[vdW-DF2] tetragonal Heusler FeRh2Sn: spin magnetic moment of Rh = 0.43 Bohr magnetons, spin magnetic moment of Fe = 3.13 Bohr magnetons
[B3LYP] HfRh (space group Pm-3m, No. 221): spin magnetic moment of Rh = 0.29 Bohr magnetons
[PBE] Heusler MnRh2Sn: spin magnetic moment of Rh = 0.00 Bohr magnetons, spin magnetic moment of Mn = 3.75 Bohr magnetons